compound  space group  case  method  remark  ΔE_sub [eV]
Ti₄Ga₂AlGe₅  #5  zirconium-on-titanium substitution (12-fold site), on 1 of 16 sublattice sites  r²SCAN  -  -0.58
CeCo4B4-type YRh₄B₄  -  aluminum-on-boron substitution, on 1 of 16 sublattice sites  HSE  -  -0.45
cubic scandium sesquioxide  -  hydrogen-on-oxygen substitution, on 1 of 24 sublattice sites  r²SCAN  doubtful: the cell isn't fully relaxed  6.25
SnGeSi₆  #25  phosphorus-on-germanium substitution, on 1 of 4 sublattice sites  r2SCAN+rVV10  doubtful  0.26
LaScBi₂O₆  #146  silicon-on-bismuth substitution (site 2 of 2), on 1 of 6 sublattice sites  GGA-PBEsol  doubtful: the cells may differ in a second way, such as a distortion that only some of them made, so their differences needn't come from the stated change  -3.38
Cd₂Hg₂SSe₃  #6  tellurium-on-sulfur substitution, on 1 of 4 sublattice sites  HSE  -  0.30
TiNb₂Si₂  #127  germanium-on-silicon substitution, on 1 of 12 sublattice sites  rev-vdW-DF2  doubtful: it includes the strain energy of another functional's geometry  0.62
Sc₅Si₃  #193  arsenic-on-scandium substitution (8-fold site), on 1 of 20 sublattice sites  HSE  -  2.13
dipalladium silicide  #157  tin-on-silicon substitution (site 2 of 2), on 1 of 9 sublattice sites  GGA-PBEsol  -  0.59
Sc₂In₂GaN₅  #71  cadmium-on-scandium substitution, on 1 of 6 sublattice sites  r2SCAN+rVV10  -  6.35
Ti₂Ge  #157  aluminum-on-germanium substitution (site 1 of 2), on 1 of 9 sublattice sites  r²SCAN  -  1.66
ZrSi2  C2/c  Zn substituting for Si (next to 2 Si and 6 Zr), 1 in 20  r2SCAN+rVV10  -  0.25
Cd₇ZnSe₅Te₃  #156  bromine-on-selenium substitution (site 3 of 5), on 1 of 15 sublattice sites  HSE  -  0.89
Ta₄Ir  #87  copper-on-iridium substitution, on 1 of 5 sublattice sites  r²SCAN  -  2.20
Ba₂CuGa₃Ge₄  #21  zinc-on-gallium substitution (4-fold site), on 1 of 9 sublattice sites  GGA-PBEsol  -  -0.07
YPdTl  #157  gold-on-thallium substitution, on 1 of 9 sublattice sites  r2SCAN+D3(BJ)-ATM  -  -0.33
PdAuSn₄  #123  indium-on-tin substitution, on 1 of 16 sublattice sites  r²SCAN  -  -0.42
Sc₄AsSbBi₂  #10  tin-on-bismuth substitution (site 1 of 2), on 1 of 8 sublattice sites  DFT-LDA  doubtful: it includes the strain energy of another functional's geometry  0.80
molybdenum  #229  substitutional sodium impurity, on 1 of 32 sublattice sites  optB88-vdW  doubtful: it includes the strain energy of another functional's geometry  2.66
Li₄WO₅  #2  lead-on-lithium substitution (site 2 of 5), on 1 of 16 sublattice sites  r²SCAN  -  5.74
CaAgBi  #36  platinum-on-silver substitution, on 1 of 8 sublattice sites  r2SCAN+D3(BJ)+SOC  doubtful: it includes the strain energy of another functional's geometry  -0.49
InSb₂Se₃  #164  arsenic-on-antimony substitution (3-fold site), on 1 of 12 sublattice sites  r2SCAN+D3(BJ)  -  -0.10
fluorite-type AuIn₂  -  germanium-on-gold substitution, on 1 of 8 sublattice sites  MACE-MPA-0 (machine-learned potential)  -  0.97
SnGe9  Cm  In substituting for Ge (site 4 of 5), 1 in 27  r²SCAN  -  0.46
BeHg5Te6  Cm  Ag substituting for Hg (site 1 of 3), 1 in 15  SOGGA  -  0.50
HfCoAl  #157  ruthenium-on-cobalt substitution (9-fold site), on 1 of 9 sublattice sites  HSE  doubtful: it includes the strain energy of another functional's geometry  -0.94
TiTa₂V₃C₃  #156  iron-on-vanadium substitution (site 1 of 3), on 1 of 12 sublattice sites  rMS-RPBEl  doubtful: it includes the strain energy of another functional's geometry  1.14
PtCu  #26  aluminum-on-platinum substitution (next to 9 Cu and 3 Pt), on 1 of 12 sublattice sites  HSE  -  -1.46
Ag₁₃In₃  #38  mercury-on-indium substitution (next to 11 Ag and 1 In), on 1 of 6 sublattice sites  HSE  -  0.25
Ti₂RuNiGe₂  #31  indium-on-germanium substitution (next to 1 Ni, 3 Ru and 5 Ti), on 1 of 8 sublattice sites  DFT-LDA  doubtful: it includes the strain energy of another functional's geometry  2.24
Zn₄Se₃Te  #25  sulfur-on-tellurium substitution, on 1 of 4 sublattice sites  PET-OMat-S+D3(BJ) (machine-learned potential)  -  -0.74
Zr₈Al₄CN₃  #164  phosphorus-on-nitrogen substitution (site 2 of 2), on 1 of 9 sublattice sites  SevenNet-0 (machine-learned potential)  -  1.69